According to HSE06 without dispersion (on r2SCAN+rVV10's structures), SiTe (#36) (scheme: MBD-FI, parts: layers) has an E<sub>exf</sub> (HSE06, no dispersion) of 0.7 meV/Å². At the isotropic Eliashberg theory in r2SCAN level, Mg<sub>4</sub>Ag<sub>5</sub>In (#123) shows an isotropic Eliashberg T<sub>c</sub> of 0.0 K.